Ge5Si11 (space group P1) by HSE06, on the structure from r2SCAN => high-frequency dielectric constant (HSE06) 12.00